{"compound": "zincblende Ge0.5Si0.5", "system": "substitutional indium impurity at the germanium site (InGe), ordered approximant, net defect charge -1 e, e-ph scattering omitted", "method": "r2SCAN + T-matrix and Boltzmann transport", "remark": "this method missed its lab check on dopants that give free carriers; the real, disordered material conducts heat much less well", "defect concentration for a 10% reduction in lattice thermal conductivity at 300 K [cm⁻³]": 4.5e+18, "defect concentration for a 50% reduction in lattice thermal conductivity at 300 K [cm⁻³]": 8.6e+19}
{"compound": "t-phase HfO2 (P42/nmc) with 12.5% In (cation-site basis) and 3.12% compensating O vacancies (O-site basis)", "system": "0 GPa, Hf28In4O62 quasirandom supercell, single configuration", "method": "HSE06", "remark": "the same calculation in r2SCAN+rVV10 missed its lab check; the tetragonal cell is distorted, and is tetragonal only on average; the cell is held, and may deform if free", "average low-frequency dielectric constant at constant strain": 29.7, "smallest principal component of the clamped static dielectric tensor": 21.9, "intermediate principal clamped static permittivity ε^S": 28.3, "largest eigenvalue of the static dielectric tensor at fixed strain": 38.8}
{"compound": "amorphous multicomponent oxide with In, Ga and Zn cations in a mole ratio of 4:2:3", "system": "O atom (neighbours Ga at 1.83 Å (which has 4 O), In at 2.19 Å (6 O), In at 2.24 Å (6 O), Zn at 2.33 Å (5 O)), pristine structure from quench run 3, 1 eV line broadening, absolute energy scale set by the measured peak of ZnO", "method": "r2SCAN with half a core hole", "remark": "such values missed their lab check; a learned potential made the glass", "rising-edge energy at 0.25 Mb in the O K-edge absorption spectrum [eV]": 532.14, "center of mass of the O K-edge XAS spectrum between 528 and 548 eV [eV]": 538.44, "O K-edge XAS peak position (1st of 2 peaks) [eV]": 534.3, "energy of the 2nd of 2 maxima in the oxygen K-edge X-ray absorption spectrum [eV]": 538.4}
{"compound": "diamond cubic silicon", "space_group": "Fd-3m, #227", "system": "vacancy-chlorine pair (v_Si–Cl_i), most favourable atomic arrangement for each defect charge", "method": "r²SCAN", "Ω_rel for q = +2 with EF at the valence-band maximum [Å3]": 11.4, "trace of the relaxation volume tensor for q = +2, EF at the CBM [Å3]": 5.7, "lowest (most negative or least positive) strain derivative of the formation energy among defect orientations, (001) biaxial tension, charge state +2, Fermi level at the valence band maximum [meV/%]": -100, "biaxial strain coefficient of the defect formation energy ((001) plane, tensile positive), highest value over all orientations, charge state +2, Fermi energy at the valence-band edge [meV/%]": -62, "rate of change of the formation energy with uniaxial-stress tensile strain along [110], q = +2, Fermi energy at the valence band edge, lowest value over orientations [meV/%]": -46, "upper limit over orientations of the formation energy vs. tensile strain slope, uniaxial stress along [110], charge +2, Fermi energy at the valence band edge [meV/%]": -12}
{"compound": "clean monoclinic HfO2(-111) slab", "system": "Si atom (in C4H12NSi; bonded to 2 H and N, and to O of the surface) of reacted SiH2(NHtBu)2 (split into C4H12NSi (on Hf and O) and C4H10N (on Hf)), coverage = 0.76/nm2", "method": "r2SCAN ΔSCF on r2SCAN+rVV10 geometries", "remark": "its lab check passed, but had no case like this; other products may be lower", "EB(Si 2p3/2) (adsorbate-free surface E_vac = 0, calibrated to one experimental line) [eV]": 107.15}
{"compound": "isolated neutral Tc–La diatomic system", "system": "different orbitals for different spins, lowest state found", "method": "scalar-relativistic r2SCAN", "remark": "spin-contaminated, so the true ground state's may differ", "net number of unpaired electrons at 0.7 Å": 0.00, "net number of unpaired electrons at 0.9 Å": 0.00}
{"compound": "amorphous Si3N4, surface groups: 4.3 NH2/nm² + 4.3 NH/nm²", "system": "reaction N-H* + Hf(OiPr)4 → N-Hf(OiPr)3* + iPrOH (Hf(OiPr)4 = tetraisopropoxohafnium) at a full inhibitor layer of acetylacetone (enol) (bound by Hacac + NH2* → C5H7O2* + NH3; 3.4 per nm²), A = 1.16 nm² per cell", "method": "r2SCAN+rVV10", "remark": "not checked against measurements; crowded by its periodic images; from a constrained structure, not a true saddle; its edge-sharing tetrahedra may be unusually reactive; one patch of a glass that a learned potential made; the slab has a lower form", "ΔE‡ (from the adsorbed state) [eV]": 5.43}
{"compound": "sinoite (disilicon dinitride oxide)", "system": "substitutional arsenic impurity at the silicon site (AsSi)", "method": "r2SCAN with HSE06 band edges", "remark": "a further charge may be stable; this method missed its lab check", "highest stable charge state [e]": 1}
{"compound": "a 3-layer stack of H-MoTe2 in AbA CaC AcA stacking", "system": "sites lettered from the bottom, anions in capitals", "method": "HSE06 on r2SCAN+rVV10 geometries", "remark": "not checked against measurements", "mean electrostatic potential at the atomic positions in layer 2 referenced to that in layer 1 (bottom layer counted first) [mV]": 58.2, "mean electrostatic potential at the atomic positions in layer 3 referenced to that in layer 2 (bottom layer counted first) [mV]": -7.3}
{"compound": "aluminum", "space_group": "Fm-3m, #225", "system": "Al-site Mo at the (111) ISF, vs. its position in the bulk host", "method": "PBEsol on rescaled r2SCAN geometries (VASP)", "remark": "not checked against measurements; the reference site may not be converged", "site energy at 1.2 Å from the fault center (hexagonal stacking) [eV]": 0.026, "segregation energy in a cubic-stacked layer 3.5 Å from the fault centre [eV]": 0.103, "segregation energy in a cubic-stacked layer 5.8 Å from the fault centre [eV]": -0.070}
{"compound": "reaction Ru(EtCp)(dmpd)* → Ru(EtCp)* + dmpd* on Ru(10-15)", "system": "dmpd: 2,4-dimethylpentadienyl", "method": "rev-vdW-DF2", "remark": "the barrier may be far too high, as the path may not begin at the reactant's lowest pose", "transition-state Ru–C bond length for the bond being broken [Å]": 2.51, "rigid-slab imaginary frequency at the first-order saddle point, given as a positive number [1/cm]": 28, "net charge on the adsorbate at the saddle point (Bader partitioning) [e]": -0.29, "change in forward activation energy on including zero-point energy [eV]": -0.02}
{"compound": "diamond (carbon)", "system": "carbon-hydrogen pair (C_i–H_i), charge -1, Cs symmetry, local vibrational mode: the highest of 7 found about its light atoms, mainly a stretch of C-H", "method": "r²SCAN", "H→D isotope shift of the defect's harmonic vibrational frequency [1/cm]": -1025.8, "ratio of harmonic wavenumbers before and after replacing the H atom in the defect with deuterium": 1.370, "harmonic isotopic shift Δν relative to ¹²C on ¹³C labeling of the defect's C atom [1/cm]": -8.8}
{"compound": "lone Li atom on a substrate-free h-BN monolayer having a single vacancy at an N site", "system": "adsorption site on approach from below", "method": "r2SCAN+rVV10", "Bader effective charge of Li, positive for electron loss [e]": 0.89, "local magnetic moment on the Li atom from Hirshfeld partitioning [μ_B]": 0.00, "total magnetisation [μ_B]": 0, "distance of closest approach between Li and N atoms [Å]": 2.15, "distance of closest approach between Li and B atoms [Å]": 2.19}
{"compound": "amorphous InGaZnO4 (cooled at 270 K/ps)", "system": "In atom (with a share of the trapped electrons; neighbours O at 2.07, 2.09 and 2.21 Å; nearest metal Zn at 2.63 Å; 1.83 Å from the defect) at an O vacancy holding one H (charge -1; as H on metal; the missing O was bonded to 2 In, 1 Ga and 1 Zn; nearest metals Zn at 1.8 Å, In at 1.8 Å, Ga at 1.9 Å, In at 2.7 Å and Ga at 3.3 Å)", "method": "HSE06 on r2SCAN geometries", "remark": "such values missed their lab check, which had only other elements; a learned potential made the glass; it may ionize in a larger cell; metals trap two of the electrons, and in HSE06 such forms are almost never as stable as charge +1; includes a lasting rearrangement of the glass", "¹¹⁵In NQCC (C_Q) [MHz]": -372, "quadrupolar asymmetry parameter ηQ": 0.58}
{"compound": "Ge", "space_group": "Fd-3m", "system": "in tension along [210], other stresses relaxed", "method": "r²SCAN", "length of the most stretched Ge–Ge bond at 12.5% tensile strain [Å]": 2.582, "length of the most stretched Ge–Ge bond at 15% tensile strain [Å]": 2.609, "length of the most stretched Ge–Ge bond at 17.5% tensile strain [Å]": 2.638, "length of the most stretched Ge–Ge bond at 20% tensile strain [Å]": 2.659, "length of the most stretched Ge–Ge bond at 22.5% tensile strain [Å]": 2.679, "length of the most stretched Ge–Ge bond at 25% tensile strain [Å]": 2.695}
{"compound": "Zn and Ta co-doped wurtzite AlN (25% and 12.5% of cation sites, respectively)", "system": "0 GPa, Al30Zn12Ta6N48 quasirandom supercell, single configuration", "method": "r2SCAN+rVV10", "effective coordination number of Al": 3.9, "average first-shell bond length of Al [Å]": 1.892, "effective coordination number of Ta": 3.9, "average first-shell bond length of Ta [Å]": 1.947, "effective coordination number of Zn": 3.8, "average first-shell bond length of Zn [Å]": 2.016}
{"compound": "zirconium disilicide(111) slab", "space_group": "Cmcm, #63", "system": "outer planes as cut: Si/Si2/Si/Zr at depths of 0.0/0.8/1.6/1.7 Å, axes: 3.7 × 14.8 × 3.7 Å", "method": "RPBE//rev-vdW-DF2", "remark": "not checked against measurements", "surface energy per unit area (at mid-range chemical potentials) [J/m^2]": 1.8}
{"compound": "a-SiO2 terminated by OH at an areal density of 4.1 nm⁻²", "system": "band of the O-H stretch of hydrogen-bonded OH bonded to Si (the lower in wavenumber of 2 such; one mode per cell), in-plane cell area of 1.5 nm²", "method": "r2SCAN+rVV10", "remark": "one small patch, and a learned potential made the glass", "mean internuclear distance r of the bonds taking part in the stretch [Å]": 0.978, "longitudinal Cartesian force constant between the bonded atoms [eV/Å²]": 41.0, "H···O hydrogen bond distance [Å]": 1.68}
{"compound": "gaseous SiH(SH)", "system": "name: hydrido(sulfanyl)silicon", "method": "ωB97M-V//ωB97X-D3(BJ)", "multiplicity of the electronic ground state": 1}
{"compound": "cyclic adsorbate cyclo[C(CH2CH3)CH2CH2CH2CH2CH] on a Mo(321) slab", "method": "rev-vdW-DF2", "change in zero-point energy upon adsorption [eV]": -0.07, "Bader net charge Q_ads [e]": -0.62, "work function shift on adsorption at 1 adsorbate per 1.11 nm² [eV]": -0.81, "upper end of the adsorbate's harmonic vibrational spectrum [1/cm]": 2987}
{"compound": "m-Hf0.5Zr0.5O2 (111) slab in vacuum (P21/c, 5 cation layers)", "system": "Hf planes alternating with Zr planes, each surface with 1 excess O bound as peroxo species per 49 Å² cell", "method": "LDA on r2SCAN+rVV10 geometries", "remark": "not checked against measurements", "surface energy per unit area (mean of both faces, relative to the crystal and free O2 at 0 K) [J/m^2]": 1.5, "energy above the monoclinic bulk (space group P21/c), with O2 referenced to the free molecule at 0 K [meV per cation]": 467.8, "reaction energy per O added to the bare film as a peroxide from O2 (negative if favourable) [eV]": -0.148, "unsigned vacuum potential jump ΔV_vac between opposite faces [eV]": 0.08}
{"compound": "the reaction cyclo[CH(CH2CH3)CH2CH2CH2CH2]* → cyclo[C(CH2CH3)CH2CH2CH2CH2]* + H* on Al/Co-terminated CoAl(110)", "method": "harmonic transition-state theory on r2SCAN+rVV10//rev-vdW-DF2", "remark": "the same calculation in rev-vdW-DF2 missed its lab check on barriers; the slab's lower magnetic state isn't used", "log10 of the rate constant of the forward reaction in s⁻¹ at 200 °C": 3.7, "log10 of the rate constant of the forward reaction in s⁻¹ at 300 °C": 5.2, "log10 of the rate constant of the forward reaction in s⁻¹ at 400 °C": 6.3, "log10 of the reverse reaction rate per site in s⁻¹ at unit coverages and 300 °C": 7.2, "log10 γ at 300 °C, γ = reaction probability per gas-surface collision": -4.5}
{"compound": "Ge-alloyed polar Pca2₁ ZrO2 with Ge on 6.25% of cation sites", "system": "(111) film under 0% biaxial strain, one quasirandom Zr30Ge2O64 supercell, lowest of the unconstrained polarization-reversal paths found, 32 f.u. reversed", "method": "LDA", "remark": "not checked against measurements; the path passes a structure below both polar states", "ferroelectric switching barrier [meV per formula unit]": 7.1}
{"compound": "isolated neutral B–I diatomic system", "system": "head-on impact, CM-frame energies, lowest electronic state obtained", "method": "scalar-relativistic MP2", "remark": "not checked against measurements", "apsis of the collision at 1000 eV [Å]": 0.4107, "apsis of the collision at 3000 eV [Å]": 0.2577}